Computed values

At the transition-state theory on r2SCAN+rVV10 level, the reaction Mo(NtBu)2(NMe2)2 → Mo(NtBu)2(NMe2)* + NMe2* (Mo(NtBu)2(NMe2)2 = bis(tert-butylimido)bis(dimethylamido)molybdenum) at a full inhibitor layer of 3-hexyne (bound by hexyne → C6H9* + ½ H2; 2.8 per nm²) on bare TiN(100) (1.78 nm² cell, gas at 10 Pa) (remark: not checked against measurements; a product has no bond to the surface, and might desorb; an unconfirmed saddle; its electronic state is in doubt; other bonds change too; the inhibitors move aside, over an unknown barrier; with estimated vibrations) shows a log10(k_rev/s⁻¹) at 250 °C of 1.0.

At the transition-state theory on rev-vdW-DF2//r2SCAN+rVV10 level, the reaction AcOH → C2H3O* + O* + H* (in which further bonds part too; AcOH = acetic acid) on bare Mo(110) (1.12 nm² cell, gas at 10 Pa) (remark: this method missed its lab check on sticking probabilities; other bonds change too) shows a log10(k_rev/s⁻¹) at 250 °C of -14.6.

At the transition-state theory on optB88-vdW//r2SCAN+rVV10 level, the reaction HfCp(NMe2)3 → C11H22HfN3* + H* (by C-H scission; HfCp(NMe2)3 = (cyclopentadienyl)tris(dimethylamido)hafnium) at a full inhibitor layer of butanal (bound by butanal → C4H7O* + ½ H2; 4.0 per nm²), less one molecule per cell, on bare W(110) (1.48 nm² cell, gas at 10 Pa) (remark: not checked against measurements; other bonds change too; with estimated vibrations) shows a log10(k_rev/s⁻¹) at 250 °C of -0.8.

At the transition-state theory on ωB97M-V//r2SCAN+rVV10 level, the reaction O-H* + Hf(MeCp)2Me2 → O-Hf(MeCp)2Me* + CH4 (Hf(MeCp)2Me2 = dimethylbis(methylcyclopentadienyl)hafnium) at a full inhibitor layer of bis(dimethylamino)dimethylsilane (bound by SiMe2(NMe2)2 + H* → SiC4H12N* + C2H7N; 1.7 per nm²) on amorphous HfO2 with 6.7×10¹⁴ OH/cm² (1.19 nm² periodic slab, gas held at 10 Pa) (remark: not checked against measurements; one patch of a glass that a learned potential made; with estimated vibrations) shows a log10(k_rev/s⁻¹) at 250 °C of -16.2, an Arrhenius activation energy of the gaseous product's desorption step, 250 °C of 0.27 eV, a lg(k_des/s⁻¹) for gaseous product desorption, T = 250 °C of 10.4 and a log10 of the reactive sticking probability at 250 °C of -15.9.

At the transition-state theory on optB88-vdW//r2SCAN+rVV10 level, the reaction MoCl5 → MoCl4* + Cl* at a full inhibitor layer of acetylacetone (enol) (bound by Hacac → C5H7O2* + ½ H2; 2.5 per nm²) on bare Ru(0001) (1.57 nm² cell, gas at 10 Pa) (remark: not checked against measurements; from a constrained structure, not a true saddle; its electronic state is in doubt; the inhibitors move aside, over an unknown barrier; the rate leaves out the wait in a deeper state, so may be far too fast; the top may be a constrained point on the way into the layer; with estimated vibrations) shows a log10(k_rev/s⁻¹) at 400 °C of -8.5 and a log10 of the reactive sticking probability at 400 °C of 0.0.

At the transition-state theory on optB88-vdW//r2SCAN+rVV10 level, the reaction O-H* + SiH3Me → O-SiH2Me* + H2 (SiH3Me = methylsilane) on amorphous Al2O3 with 7.2×10¹⁴ OH/cm² (1.11 nm² periodic slab, gas held at 10 Pa) (remark: r2SCAN+rVV10 missed its lab check on sticking probabilities; a higher saddle may lie on the way; one patch of a glass that a learned potential made; other bonds change too; the slab has a lower form) shows a log10(k_rev/s⁻¹) at 250 °C of -1.1 and a log10 of the reactive sticking probability at 250 °C of -7.9.

At the transition-state theory on rev-vdW-DF2//r2SCAN+rVV10 level, the reaction Mo(NtBu)2(NMe2)* + H2 → MoH(NtBu)2* + HNMe2 on amorphous Si3N4 with 4.3 NH2 and 4.3 NH per nm², carrying the product of N-H* + Mo(NtBu)2(NMe2)2 → N-Mo(NtBu)2(NMe2)* + HNMe2 (2.33 nm² cell, gas at 10 Pa) (remark: not checked against measurements; its edge-sharing tetrahedra may be unusually reactive; one patch of a glass that a learned potential made; the reference surface relaxed to a lower form; the slab has a lower form) shows a log10(k_rev/s⁻¹) at 250 °C of 5.8 and a log10 of the reactive sticking probability at 250 °C of -16.2.

At the transition-state theory on optB88-vdW//r2SCAN+rVV10 level, the reaction Hf(NMe2)4 → C8H23HfN4* + H* (by C-H scission; Hf(NMe2)4 = tetrakis(dimethylamido)hafnium) at a full inhibitor layer of acetic acid (bound by AcOH → C2H3O2* + ½ H2; 6.7 per nm²), less one molecule per cell, on bare Cu(111) surface (1.48 nm² periodic slab, gas held at 10 Pa) (remark: not checked against measurements; a product has no bond to the surface, and might desorb; with estimated vibrations) shows a log10(k_rev/s⁻¹) at 250 °C of 11.0.